When a neutral Cl vacancy (site 1 of 2) in LiAg2BiCl6 in R3 (30-atom cell) is calculated with LDA, the total magnetic moment per cell is 0.997 Bohr magnetons and the largest atomic spin magnetic moment is 0.488 Bohr magnetons.
We ran PBEsol on a lanthanum dopant on a barium site (La(Ba)) in rhombohedral BaOsF6 in R-3m, No. 166 (1 out of 4) and found that its total magnetic moment per cell is 7 Bohr magnetons and its largest atomic spin magnetic moment is 1.045 Bohr magnetons.
We ran PBEsol on a scandium dopant on a barium site (Sc(Ba)) in hexagonal LiBaP in P-6m2, No. 187 (1 out of 8) (remark: doubtful: the moment doesn't fit the electron count, so bands are partly filled on this k-mesh) and found that its total magnetic moment per cell is 0.778 Bohr magnetons and its largest atomic spin magnetic moment is 0.271 Bohr magnetons.
We ran r2SCAN on a cadmium dopant on a silicon site (Cd(Si)) in orthorhombic Si2N2O in Cmc21, No. 36 (1 out of 16) and found that its total magnetic moment per cell is 2 Bohr magnetons and its largest atomic spin magnetic moment is 0.505 Bohr magnetons.
We ran vdW-DF-cx on a lithium dopant on a tin site (Li(Sn)) in stannite Cu2ZnSnSe4 (1 out of 4) (remark: doubtful) and found that its total magnetic moment per cell is 0.041 Bohr magnetons and its largest atomic spin magnetic moment is 0.003 Bohr magnetons.
When a selenium dopant on a bromine site (Se(Br)) in tetragonal Rb2PtBr2I4 in I4/mmm, No. 139 (1 out of 8) is calculated with r2SCAN+D3(BJ), the total magnetic moment per cell is 1 Bohr magnetons and the largest atomic spin magnetic moment is 0.518 Bohr magnetons.
When a copper dopant on a silicon site (Cu(Si)) in trigonal Mg2SiO4 in P-3m1, No. 164 (1 out of 6) is calculated with PBEsol, the total magnetic moment per cell is 3 Bohr magnetons and the largest atomic spin magnetic moment is 0.981 Bohr magnetons.
When an aluminum dopant on a zinc site (Al(Zn)) in rhombohedral MnZnTi2O6 in R3, No. 146 (1 out of 4) is calculated with r2SCAN (remark: doubtful: the run may have ended in a false, metastable or unconverged electronic or spin state), the total magnetic moment per cell is 21 Bohr magnetons.
When a carbon dopant on a boron site (C(B)) (5-fold site) in orthorhombic CsB3H8 in Cmcm, No. 63 (1 out of 18) is calculated with PBEsol, the total magnetic moment per cell is 1 Bohr magnetons and the largest atomic spin magnetic moment is 0.088 Bohr magnetons.
We ran PBEsol on a beryllium dopant on a tin site (Be(Sn)) in orthorhombic Cd2SnO4 in Pbam, No. 55 (1 out of 4) and found that its total magnetic moment per cell is 2 Bohr magnetons and its largest atomic spin magnetic moment is 0.493 Bohr magnetons.
When a neutral hafnium vacancy (V(Hf)) (site 2 of 2) in monoclinic ordered Hf0.75Zr0.25O2 in C2/m, No. 12 (supercell of 36 atoms) is calculated with r2SCAN+rVV10, the total magnetic moment per cell is 4 Bohr magnetons and the largest atomic spin magnetic moment is 0.836 Bohr magnetons.
We ran r2SCAN on an antimony dopant on a selenium site (Sb(Se)) in orthorhombic MgCdSSe in Pmc21, No. 26 (1 out of 8) and found that its total magnetic moment per cell is 1 Bohr magnetons and its largest atomic spin magnetic moment is 0.368 Bohr magnetons.
We ran mBEEF on a tin dopant on an antimony site (Sn(Sb)) in hexagonal Ba3Sb2P in P-62m, No. 189 (12.5% Sn-doped) and found that its total magnetic moment per cell is 1.002 Bohr magnetons and its largest atomic spin magnetic moment is 0.237 Bohr magnetons.
When a neutral cesium vacancy (V(Cs)) in tetragonal CsK2CoO2 in I4/mmm, No. 139 (supercell of 30 atoms) is calculated with PBEsol, the total magnetic moment per cell is 11 Bohr magnetons and the largest atomic spin magnetic moment is 1.758 Bohr magnetons.
We ran AM05 on a neutral In vacancy (site 3 of 8) in In8P3As2Sb3 in Cm (48-atom cell) (remark: doubtful: the moment doesn't fit the electron count, so bands are partly filled on this k-mesh) and found that its total magnetic moment per cell is 0.557 Bohr magnetons and its largest atomic spin magnetic moment is 0.063 Bohr magnetons.
When a neutral rubidium vacancy (V(Rb)) (9-fold site) in orthorhombic Rb2PdSSe in Cmc21, No. 36 (supercell of 30 atoms) is calculated with PBEsol (remark: doubtful: the moment doesn't fit the electron count, so bands are partly filled on this k-mesh), the total magnetic moment per cell is 0.638 Bohr magnetons and the largest atomic spin magnetic moment is 0.079 Bohr magnetons.
We ran PBEsol+SOC on a tungsten dopant on a lutetium site (W(Lu)) in zircon-type LuVO4 (25% W-doped) and found that its total magnetic moment per cell is 1 Bohr magnetons, its largest atomic spin magnetic moment is 1.325 Bohr magnetons and its largest absolute orbital contribution to an atom's magnetic moment is 0.107 Bohr magnetons.
When Lu substituting for W in WO3 in P4/nmm (1 in 8) is calculated with PBEsol (remark: doubtful: the moment doesn't fit the electron count, so bands are partly filled on this k-mesh), the total magnetic moment per cell is 1.96 Bohr magnetons and the largest atomic spin magnetic moment is 0.810 Bohr magnetons.
When an iron dopant on a molybdenum site (Fe(Mo)) (site 1 of 2) in trigonal WMoSeTe3 in P3m1, No. 156 (1 out of 6) is calculated with LDA (remark: doubtful: the moment doesn't fit the electron count, so bands are partly filled on this k-mesh), the total magnetic moment per cell is 1.817 Bohr magnetons and the largest atomic spin magnetic moment is 1.607 Bohr magnetons.
We ran PBEsol on a molybdenum dopant on a cobalt site (Mo(Co)) in C15 TaCo2 in Fd-3m, No. 227 (1 out of 16) (remark: doubtful: two programs disagree under PBEsol) and found that its total magnetic moment per cell is 0.377 Bohr magnetons.
When a silver dopant on a magnesium site (Ag(Mg)) (site 2 of 6) in rhombohedral ordered Mg0.75Zn0.25O in R3m, No. 160 (5.56% Ag-doped) is calculated with MVS, the total magnetic moment per cell is 1.002 Bohr magnetons and the largest atomic spin magnetic moment is 0.382 Bohr magnetons.
When a nickel dopant on a copper site (Ni(Cu)) in 3R β-CuCNS (1 out of 8) is calculated with PBEsol (remark: doubtful: the moment doesn't fit the electron count, so bands are partly filled on this k-mesh), the total magnetic moment per cell is 0.776 Bohr magnetons and the largest atomic spin magnetic moment is 0.442 Bohr magnetons.
When an arsenic dopant on a selenium site (As(Se)) in orthorhombic Sc2SSe2 in Immm, No. 71 (10% As-doped) is calculated with r2SCAN+rVV10, the total magnetic moment per cell is 0.993 Bohr magnetons and the largest atomic spin magnetic moment is 0.402 Bohr magnetons.
When a neutral lead vacancy (V(Pb)) in tetragonal Cs2PbCl2At2 in I4/mmm, No. 139 (supercell of 35 atoms) is calculated with HSE06 (remark: doubtful), the total magnetic moment per cell is 2 Bohr magnetons.
When a germanium dopant on an aluminum site (Ge(Al)) in rhombohedral Pb2AlTaO6 in R-3, No. 148 (1 out of 4) is calculated with HSE06 (remark: doubtful), the total magnetic moment per cell is 0.250 Bohr magnetons and the largest atomic spin magnetic moment is 0.032 Bohr magnetons.
When Bi substituting for Ca in orthorhombic CaVO3 in Pnma (1 in 8) is calculated with HSE06 (remark: doubtful: the cells may be in different spin or electronic states, so their differences needn't come from the stated change), the total magnetic moment per cell is 9 Bohr magnetons.
We ran r2SCAN+rVV10 on a bismuth dopant on a calcium site (Bi(Ca)) in monoclinic CaLa2Se4 in P2/m, No. 10 (1 out of 4) (remark: doubtful) and found that its total magnetic moment per cell is 0.000 Bohr magnetons and its largest atomic spin magnetic moment is 0.000 Bohr magnetons.
We ran PBEsol on a carbon dopant on a nitrogen site (C(N)) in monoclinic Sc3NO3 in P21/m, No. 11 (1 out of 4) and found that its total magnetic moment per cell is 1 Bohr magnetons and its largest atomic spin magnetic moment is 0.442 Bohr magnetons.
When a hafnium dopant on a strontium site (Hf(Sr)) in scheelite-type SrMoO4 in I41/a, No. 88 (1 out of 4) is calculated with MS2, the total magnetic moment per cell is 2 Bohr magnetons and the largest atomic spin magnetic moment is 0.675 Bohr magnetons.
We ran PBEsol on a nickel dopant on an aluminum site (Ni(Al)) (12-fold site) in monoclinic NpAl4 in C2/c, No. 15 (1 out of 24) (remark: not the ground state; doubtful) and found that its total magnetic moment per cell is 23.71 Bohr magnetons.
When V substituting for Mo (site 1 of 2) in LiAlMo2O8 in P-1 (1 in 8) is calculated with SCAN+rVV10, the total magnetic moment per cell is 1 Bohr magnetons and the largest atomic spin magnetic moment is 0.673 Bohr magnetons.
We ran LDA on a neutral antimony vacancy (V(Sb)) (site 6 of 6) in monoclinic InAl5Sb6 in Pm, No. 6 (supercell of 48 atoms) (remark: doubtful) and found that its total magnetic moment per cell is 0.238 Bohr magnetons and its largest atomic spin magnetic moment is 0.061 Bohr magnetons.